Simulation summary

PET-OMAD-S (machine-learned potential) predicts that Sc4CSeS2 (Cmme) has an arithmetic mean of the Voigt and Reuss shear moduli of 65.97 GPa, a Young's modulus E in the Hill approximation of 163.7 GPa, a maximum zone-centre phonon frequency ω_max of the modelled cell of 528.8 cm-1, a configurational energy (I4/mmm ordering taken as zero) of 14.07 meV atom⁻¹, a Voigt-Reuss-Hill Poisson ratio ν_VRH of 0.240 and an aggregate compressional wave velocity VP of 6.812 km/s.

PET-OMAD-S (machine-learned potential) gives TaZr4C4 (I4/m) an arithmetic mean of the Voigt and Reuss shear moduli of 120.1 GPa, a Young's modulus E in the Hill approximation of 295.4 GPa, an elastic stiffness constant C11 of 384.6 GPa, an elastic stiffness constant C12 of 81.22 GPa, an elastic stiffness constant C13 of 80.07 GPa and an elastic stiffness constant C33 of 388.3 GPa.

PET-MAD-S 1.6 (machine-learned potential) predicts that Ga3AgCa (I-4m2) has an arithmetic mean of the Voigt and Reuss shear moduli of 32.75 GPa, a Young's modulus E in the Hill approximation of 83.82 GPa, an elastic stiffness constant C11 of 101.3 GPa, an elastic stiffness constant C12 of 35.15 GPa, an elastic stiffness constant C13 of 45.24 GPa and an elastic stiffness constant C33 of 121.1 GPa.

PET-MAD-S 1.6 (machine-learned potential) predicts that Al4W (I4/m) (remark: doubtful: the cell is unstable against strain in DFT) has an arithmetic mean of the Voigt and Reuss shear moduli of 86.29 GPa, a Young's modulus E in the Hill approximation of 211.6 GPa, an elastic stiffness constant C11 of 226.3 GPa, an elastic stiffness constant C12 of 69.92 GPa, an elastic stiffness constant C13 of 79.32 GPa and an elastic stiffness constant C33 of 251.9 GPa.

SevenNet-0 (machine-learned potential) predicts that Ta2Sr2O7 (C2/m) has an arithmetic mean of the Voigt and Reuss shear moduli of 24.36 GPa, a Young's modulus E in the Hill approximation of 66.32 GPa, a Voigt-Reuss-Hill Poisson ratio ν_VRH of 0.361, an aggregate compressional wave velocity VP of 4.577 km/s, a shear sound speed (polycrystalline) of 2.133 km/s and a θD from the mean sound velocity of 271.4 K.

PET-OMAD-S (machine-learned potential) predicts that Mg3Zn5S6Te2 (P3m1) has an arithmetic mean of the Voigt and Reuss shear moduli of 21.20 GPa, a Young's modulus E in the Hill approximation of 56.72 GPa, an elastic stiffness constant C11 of 89.93 GPa, an elastic stiffness constant C12 of 46.28 GPa, an elastic stiffness constant C13 of 37.63 GPa and an elastic stiffness constant C33 of 101.0 GPa.

WC predicts that RhHfLiGe (F-43m) has an arithmetic mean of the Voigt and Reuss shear moduli of 68.72 GPa, a Young's modulus E in the Hill approximation of 179.0 GPa, an elastic stiffness constant C11 of 201.6 GPa, an elastic stiffness constant C12 of 125.8 GPa and an elastic stiffness constant C44 of 102.4 GPa.

PET-OMat-S (machine-learned potential) gives MgSr2GeN (P21/m) an arithmetic mean of the Voigt and Reuss shear moduli of 21.00 GPa, a Young's modulus E in the Hill approximation of 52.95 GPa, a Voigt-Reuss-Hill Poisson ratio ν_VRH of 0.261, an aggregate compressional wave velocity VP of 4.088 km/s, a shear sound speed (polycrystalline) of 2.325 km/s and a θD from the mean sound velocity of 265.0 K.

PET-MAD-S 1.6 (machine-learned potential) predicts that TaNbW4 (C2/m) has an arithmetic mean of the Voigt and Reuss shear moduli of 96.98 GPa, a Young's modulus E in the Hill approximation of 249.9 GPa, a Voigt-Reuss-Hill Poisson ratio ν_VRH of 0.289, an aggregate compressional wave velocity VP of 4.402 km/s, a shear sound speed (polycrystalline) of 2.400 km/s and a θD from the mean sound velocity of 312.5 K.

PET-OMat-S (machine-learned potential) gives Ag5Mg4Sr (P4/mmm) an arithmetic mean of the Voigt and Reuss shear moduli of 21.78 GPa, a Young's modulus E in the Hill approximation of 57.18 GPa, an elastic stiffness constant C11 of 61.93 GPa, an elastic stiffness constant C12 of 43.42 GPa, an elastic stiffness constant C13 of 41.86 GPa and an elastic stiffness constant C33 of 82.57 GPa.

MACE-MPA-0 (machine-learned potential) predicts that GaVCu2O4 (P-6m2) has an arithmetic mean of the Voigt and Reuss shear moduli of 46.29 GPa, a Young's modulus E in the Hill approximation of 124.7 GPa, an elastic stiffness constant C11 of 180.9 GPa, an elastic stiffness constant C12 of 79.34 GPa, an elastic stiffness constant C13 of 99.03 GPa and an elastic stiffness constant C33 of 390.1 GPa.

GFN1-xTB (tight binding) gives Bi2InSe4 (R-3m) an arithmetic mean of the Voigt and Reuss shear moduli of 14.96 GPa, a Young's modulus E in the Hill approximation of 40.87 GPa, an elastic stiffness constant C11 of 81.93 GPa, an elastic stiffness constant C12 of 39.08 GPa, an elastic stiffness constant C13 of 40.73 GPa and an elastic stiffness constant C33 of 58.08 GPa.

PBEsol+D3 predicts that PbLi2F6 (R3) has an arithmetic mean of the Voigt and Reuss shear moduli of 17.53 GPa, a Young's modulus E in the Hill approximation of 44.56 GPa, an elastic stiffness constant C11 of 69.61 GPa, an elastic stiffness constant C12 of 28.80 GPa and an elastic stiffness constant C13 of 16.58 GPa.

AM05 predicts that YGaH6 (Fm-3m) has an arithmetic mean of the Voigt and Reuss shear moduli of 20.07 GPa, a Young's modulus E in the Hill approximation of 52.23 GPa, an elastic stiffness constant C11 of 106.9 GPa, an elastic stiffness constant C12 of 12.23 GPa and an elastic stiffness constant C44 of 10.32 GPa.

r2SCAN predicts that Na9AsTe3 (Pm-3m) has an arithmetic mean of the Voigt and Reuss shear moduli of 14.07 GPa, a Young's modulus E in the Hill approximation of 34.73 GPa, an elastic stiffness constant C11 of 34.81 GPa, an elastic stiffness constant C12 of 15.27 GPa and an elastic stiffness constant C44 of 17.96 GPa.

PET-OMat-S (machine-learned potential) gives GaNiHf4N2 (P-6m2) an arithmetic mean of the Voigt and Reuss shear moduli of 85.49 GPa, a Young's modulus E in the Hill approximation of 218.3 GPa, an elastic stiffness constant C11 of 271.2 GPa, an elastic stiffness constant C12 of 105.2 GPa, an elastic stiffness constant C13 of 112.6 GPa and an elastic stiffness constant C33 of 264.3 GPa.

PET-OMat-S (machine-learned potential) gives CuCo3Ru (R3m) an arithmetic mean of the Voigt and Reuss shear moduli of 91.94 GPa, a Young's modulus E in the Hill approximation of 237.2 GPa, an elastic stiffness constant C11 of 355.6 GPa, an elastic stiffness constant C12 of 136.3 GPa, an elastic stiffness constant C13 of 95.97 GPa and an elastic stiffness constant C33 of 333.2 GPa.

SevenNet-0 (machine-learned potential) gives Cs2N3I (P4/mbm) (on the lattice of Cs2N3Br) an arithmetic mean of the Voigt and Reuss shear moduli of 8.12 GPa, a Young's modulus E in the Hill approximation of 20.50 GPa, an elastic stiffness constant C11 of 26.63 GPa, an elastic stiffness constant C12 of 9.03 GPa, an elastic stiffness constant C13 of 8.97 GPa and an elastic stiffness constant C33 of 22.15 GPa.

r²SCAN+rVV10 gives BeSe (P-3m1) an arithmetic mean of the Voigt and Reuss shear moduli of 20.95 GPa, a Young's modulus E in the Hill approximation of 52.70 GPa, an elastic stiffness constant C11 of 142.0 GPa, an elastic stiffness constant C12 of 38.07 GPa and an elastic stiffness constant C13 of 5.11 GPa.

PET-MAD-S 1.6 (machine-learned potential) predicts that ZrHfMg2Sb4 (P2/m) has an arithmetic mean of the Voigt and Reuss shear moduli of 24.58 GPa, a Young's modulus E in the Hill approximation of 65.25 GPa, a Voigt-Reuss-Hill Poisson ratio ν_VRH of 0.327, an aggregate compressional wave velocity VP of 3.850 km/s, a shear sound speed (polycrystalline) of 1.952 km/s and a θD from the mean sound velocity of 220.1 K.

PET-MAD-S 1.6 (machine-learned potential) predicts that CuAlBaS3 (Cmcm) has an arithmetic mean of the Voigt and Reuss shear moduli of 36.53 GPa, a Young's modulus E in the Hill approximation of 92.55 GPa, a Voigt-Reuss-Hill Poisson ratio ν_VRH of 0.267, an aggregate compressional wave velocity VP of 5.070 km/s, a shear sound speed (polycrystalline) of 2.859 km/s and a θD from the mean sound velocity of 348.4 K.

PET-OMat-S (machine-learned potential) predicts that V2ScB6 (P6/mmm) (P6/mmm order with 42% unlike pairs) has an arithmetic mean of the Voigt and Reuss shear moduli of 227.3 GPa, a Young's modulus E in the Hill approximation of 516.8 GPa, an elastic stiffness constant C11 of 600.2 GPa, an elastic stiffness constant C12 of 82.04 GPa, an elastic stiffness constant C13 of 101.2 GPa and an elastic stiffness constant C33 of 397.1 GPa.

PET-OMat-S (machine-learned potential) predicts that MgFeMnV (P-43m) has an arithmetic mean of the Voigt and Reuss shear moduli of 50.66 GPa, a Young's modulus E in the Hill approximation of 120.5 GPa, a maximum zone-centre phonon frequency ω_max of the modelled cell of 332.7 cm-1, a configurational energy (F-43m ordering taken as zero) of -71.22 meV atom⁻¹, a Voigt-Reuss-Hill Poisson ratio ν_VRH of 0.190 and an aggregate compressional wave velocity VP of 4.846 km/s.

vdW-DF2 gives BiAsTe (Pnma) an arithmetic mean of the Voigt and Reuss shear moduli of 10.32 GPa, a Young's modulus E in the Hill approximation of 25.54 GPa, a Voigt-Reuss-Hill Poisson ratio ν_VRH of 0.238, an aggregate compressional wave velocity VP of 2.201 km/s and a shear sound speed (polycrystalline) of 1.291 km/s.